First-principles data

r2SCAN meta-GGA predicts that the Ti-Mo-Ni compound Ti₄Mo₃Ni (space group Pmmm) has a K0 of 177 GPa.
r2SCAN+rVV10 gives the strontium silver bismuth antimonide Sr₂Ag₄BiSb₃ (space group P4̄m2) a K0 of 60 GPa.
r2SCAN meta-GGA predicts that the Sc-Cu-Ga compound Sc₂CuGa₈ (space group P4/mmm) has a K0 of 85 GPa.
r2SCAN meta-GGA gives K3NpMo2O10 (space group P-1) a K0 of 30 GPa.
r2SCAN meta-GGA predicts that the lanthanum indium silicide La₂InSi (space group Amm2) has a K0 of 56 GPa.
r2SCAN meta-GGA predicts that Ba2Cu4GeSb3 (space group P-4m2) has a K0 of 64 GPa.
r2SCAN meta-GGA gives the Co-Ni-Sn compound CoNiSn₄ (space group P4/mmm) a K0 of 101 GPa.
r2SCAN meta-GGA predicts that Cu₄Sc₃Ge₂Si₂ (space group Immm) has a K0 of 124 GPa.
r2SCAN meta-GGA gives the La-Cu-Ga compound La₂CuGa₁₀ (space group I4/mmm) a K0 of 78 GPa.
r2SCAN meta-GGA gives the Zr-Pd-Ag compound ZrPd₂Ag (space group Pmmn) a K0 of 160 GPa.
r2SCAN+U gives the niobium vanadium oxide NbVO₄ (space group P2/c) a K0 of 212 GPa.
r2SCAN meta-GGA gives the Pr-Ga-Al compound PrGa₂Al₂ (space group I4/mmm) a K0 of 81 GPa.
r2SCAN+rVV10 predicts that the sodium strontium iodide Na₆SrI₈ (space group Fm3̄m) has a K0 of 16 GPa.
r2SCAN meta-GGA gives the yttrium manganese scandium sulfide Y₂MnScS₆ (space group P2₁/c) a K0 of 80 GPa.
r2SCAN meta-GGA predicts that ScInGa2 (space group P4/mmm) has a K0 of 76 GPa.
r2SCAN+rVV10 predicts that the thallium tin sulfide Tl₄SnS₄ (space group P2₁/c) has a K0 of 26 GPa.